First-principles data

CH3CCH adsorbed on Al/Cu-terminated θ-CuAl2(101) by rev-vdW-DF2 => smallest bond length between C of the adsorbate and Al of the surface 2.00 Å, smallest bond length between C of the adsorbate and Cu of the surface 2.15 Å, length of the longest C-H bond within the adsorbed species 1.11 Å, longest C-C bond length in the adsorbate 1.51 Å
cyclo[C(CH$_{2}$CH$_{3}$)CH$_{2}$CH$_{2}$CH$_{2}$CH]/NiAl(100) adsorption system (Al-terminated surface) by rev-vdW-DF2 => smallest bond length between C of the adsorbate and Al of the surface 2.02 Å, longest C-C bond length in the adsorbate 1.59 Å
CH$_{3}$NC(CH$_{3}$)NCH$_{2}$ adsorbed on Al/Cu-terminated η2-CuAl (001) (b < c < a axis convention) by rev-vdW-DF2 => smallest bond length between C of the adsorbate and Al of the surface 2.06 Å, smallest bond length between N of the adsorbate and Al of the surface 1.94 Å, length of the longest C-N bond within the adsorbed species 1.47 Å, internal C-C bond length of the adsorbate 1.51 Å